At the PBE0-D3(BJ)//ωB97X-D3(BJ) level, the gas-phase ion-pair formation e⁻ + W(O)Et4 → WEt4⁺ (rearranged) + O⁻ + e⁻ (remark: not checked against measurements) shows a thermochemical threshold energy at 0 K of 10.92 eV.
According to r2SCAN-D4//ωB97X-D3(BJ), the gas-phase dissociative electron attachment e⁻ + MnEt(CO)5 → Mn(CO)5⁻ + C2H5 (remark: not checked against measurements; the double hybrid and the other functionals disagree) has a thermochemical threshold energy at 0 K of -1.19 eV.
According to PBE0-D3(BJ)//ωB97X-D3(BJ), the gas-phase dissociative electron attachment e⁻ + Te(NEt2)(OH) → Te(OH)⁻ + NEt2 (remark: not checked against measurements) has a thermochemical threshold energy at 0 K of 0.15 eV.
At the r2SCAN-D4//ωB97X-D3(BJ) level, the gas-phase dissociative ionization e⁻ + AsMe2(SiMe3) → AsMe(SiMe3) + CH3⁺ + 2 e⁻ (remark: not checked against measurements) shows a thermochemical threshold energy at 0 K of 12.60 eV.
According to CCSD(T)//ωB97X-D3(BJ), the gas-phase dissociative ionization e⁻ + In(MeCp)Me → InMe + MeCp⁺ + 2 e⁻ (remark: not checked against measurements; a ground state's spin is unsure) has a thermochemical threshold energy at 0 K of 9.22 eV.
At the CCSD(T)//ωB97X-D3(BJ) level, the gas-phase dissociative ionization e⁻ + SiPhCl3 → SiPhCl2⁺ + Cl + 2 e⁻ (remark: not checked against measurements) shows a thermochemical threshold energy at 0 K of 11.55 eV.
At the ωB97M-V//ωB97X-D3(BJ) level, the gas-phase ion-pair formation e⁻ + Cr(CO)4(PH3) → Cr(CO)4⁻ + PH3⁺ + e⁻ (remark: not checked against measurements) shows a thermochemical threshold energy at 0 K of 9.61 eV.
According to r2SCAN-D4//ωB97X-D3(BJ), the gas-phase dissociative electron attachment e⁻ + MgCl(NEtMe) → MgCl + NEtMe⁻ (remark: not checked against measurements) has a thermochemical threshold energy at 0 K of 2.16 eV.